Crystal; Symmetry; System; Theory; Remark; top zone-centre optical mode [cm-1]
Ni5AuSn6; R-3; P = 8 GPa; GGA-PBEsol; without LO-TO splitting; 289
K3O4Br; I4/mmm; -; SevenNet-0 (machine-learned potential); without LO-TO splitting; 1179
Zr2SiGeO8; I-4m2; -; r2SCAN meta-GGA; without LO-TO splitting; 974
CdMgS2; P4/mmm; -; GGA-PBEsol; without LO-TO splitting; 274
MoPt2-type WPt2; -; +3% equibiaxial strain in (001), other strain components zero; GGA-PBEsol; without LO-TO splitting; 178
ScBiO3; Cc; (100) in-plane biaxial strain of +1.5%; r2SCAN meta-GGA; without LO-TO splitting; 648
A15 Cr3Si; -; -; HSE06 hybrid DFT; without LO-TO splitting; 440
PbSnTeSe; P21/m; -; GGA-PBEsol; without LO-TO splitting; 122
Ta3Pd2; I4/mmm; (001) in-plane biaxial strain of +1%; EAM (force field); without LO-TO splitting; 156
MgTi2Ir; Fm-3m; -; PET-OMAD-S (machine-learned potential); without LO-TO splitting; 344
Na2InBiI6; R3; -; GGA-PBEsol; without LO-TO splitting; 137
LaLuP2; P4/mmm; -; GGA-PBEsol; without LO-TO splitting; 299